DFT results

InBN₂ (110) in I4̄2d, #122, d_slab = 9.5 Å | LAK | ionization energy: 5.15 eV
Ca2PbBr6, sheet | r2SCAN+rVV10 | ionization energy: 7.37 eV
NiCuC₄N₄, neutral C antisite on the N site in a sheet, supercell size: 20 atoms | r2SCAN | ionization energy: 6.29 eV
CuGeO3 in C2/m, sheet, 2 layers | r2SCAN (remark: not the ground state) | ionization energy: 6.87 eV
Cs3K2AuAs2 in R-3m, (11-20) surface, 11.9 Å film | PBEsol | ionization energy: 2.17 eV
In₂TiF₆ (010) in C2/m, #12, d_slab = 7.5 Å | HSEsol | ionization energy: 6.80 eV
SrMg₂F₆ (112̄0) in P3̄1m, #162, d_slab = 7.9 Å | HSE06 | ionization energy: 9.91 eV
Hf2ZrTiSe8 in C2/m, sheet, 2 layers | HSE06+D3 | ionization energy: 5.93 eV
ordered In₀.₄Ga₀.₂Al₀.₄As (100) in C2, #5, d_slab = 9.2 Å | r2SCAN-L | ionization energy: 4.62 eV
ZrPbO4 in I41/a, (110) surface, 5.5 Å film | r2SCAN | ionization energy: 6.11 eV
HgAsP, slab cut parallel to the (112̄0) plane, thickness ≈ 9 Å, indices referred to the ordered cell, N substituted for the outermost P | HSE12s | ionization energy: 5.07 eV
Ga₃N₂P (112̄0) in P3m1, #156, d_slab = 8.5 Å | PBEsol | ionization energy: 4.93 eV
ZrTeS₄, neutral Zr antisite on the Te site in a sheet, supercell size: 36 atoms | LDA | ionization energy: 6.56 eV
chalcopyrite CuBSe₂ (110), d_slab = 5.6 Å | WC | ionization energy: 5.41 eV
SrV₂O₆ (110) in C2/m, #12, d_slab = 10.0 Å | r2SCAN (remark: doubtful: the cells may differ in a second way, such as a distortion that only some of them made, so their differences needn't come from the stated change) | ionization energy: 6.69 eV
In2SnTeO8 in Cmmm, (010) surface, 3.5 Å film | HSE12s+SOC | ionization energy: 7.75 eV
Al₂CO (110) in I4̄2d, #122, d_slab = 4.7 Å | GAM | ionization energy: 4.80 eV
NiV₂O₆ (010) in Amm2, #38, d_slab = 5.3 Å | r2SCAN+rVV10 | ionization energy: 7.78 eV
SrGaAlS4 in P4/nbm, (101) surface, 9.2 Å film | rev-vdW-DF2 (remark: doubtful: the cell isn't fully relaxed) | ionization energy: 6.17 eV
SrAsH (110) in P2₁/m, #11, d_slab = 12.6 Å | r2SCAN | ionization energy: 3.76 eV
ordered In₀.₅Ga₀.₅S₀.₇₅Se₀.₂₅ in Cm, #8, ultrathin sheet, 2-layer | SCAN (remark: doubtful) | ionization energy: 6.25 eV
Si2CSn in Fmm2, (100) surface, 9.2 Å film | PBEsol | ionization energy: 4.87 eV
Hf3S3Se2Te, sheet | HSEsol (remark: doubtful) | ionization energy: 6.03 eV
Zn₃SeTe₂ (101̄0) in P6₃mc, #186, d_slab = 3.6 Å | HSE12 | ionization energy: 6.07 eV